[PBE] hexagonal GeSb2Te4 [R-3m], (10-11) surface, 11.2 Å film: electronic DOS in a window of about ±0.2 eV centered on the Fermi energy = 0.415 states/eV per atom
[WC] CoFe(010) slab [P2_1/m], t_film = 11.8 Å: electronic DOS in a window of about ±0.2 eV centered on the Fermi energy = 0.962 states/eV per atom, spin polarization around the Fermi energy = -65.46 %, largest atomic spin magnetic moment = 2.738 μB
[PBE] Zr4C3N [R-3m]: electronic DOS in a window of about ±0.2 eV centered on the Fermi energy = 0.166 states/eV per atom
[r2SCAN+D4] elemental bismuth-I(0001) slab, t_film = 11.6 Å: electronic DOS in a window of about ±0.2 eV centered on the Fermi energy = 0.124 states/eV per atom
[r2SCAN+D3(BJ)] rhombohedral Sb [R-3m] (remark: doubtful): electronic DOS in a window of about ±0.2 eV centered on the Fermi energy = 0.086 states/eV per atom
[PBE] FeCo3, thin film exposing the (001) face, thickness ≈ 8 Å, indexed as {111} in the underlying cubic cell, Al substituted for the outermost Fe: electronic DOS in a window of about ±0.2 eV centered on the Fermi energy = 1.142 states/eV per atom, spin polarization around the Fermi energy = -57.59 %, largest atomic spin magnetic moment = 1.621 μB
[LDA] 3R-niobium(IV) sulfide, two-dimensional structure, layer count 3: electronic DOS in a window of about ±0.2 eV centered on the Fermi energy = 0.845 states/eV per atom
[LDA] TiMoN2 [P-3m1]: electronic DOS in a window of about ±0.2 eV centered on the Fermi energy = 0.291 states/eV per atom, Fermi-surface average of v_F = 3.567 10⁵ m/s
[LDA (VWN)] palladium (Pd), (110) surface plane, t_film = 6.9 Å (remark: doubtful: the average over energy may be far from the value at the Fermi level itself, and can even change the other way): electronic DOS in a window of about ±0.2 eV centered on the Fermi energy = 2.247 states/eV per atom
[BLYP] rutile iridium(IV) oxide(100) slab, t_film = 11.4 Å: electronic DOS in a window of about ±0.2 eV centered on the Fermi energy = 0.847 states/eV per atom
[PBE] BaFeCoAs2 [I-4m2], (100) surface, 3.9 Å film (remark: doubtful): electronic DOS in a window of about ±0.2 eV centered on the Fermi energy = 1.682 states/eV per atom
[rev-vdW-DF2] Ti3GaAl2, thin film exposing the (001) face, approximately 14 Å in thickness, {101}-oriented in the parent tetragonal frame, tin in place of the outermost aluminum: electronic DOS in a window of about ±0.2 eV centered on the Fermi energy = 0.865 states/eV per atom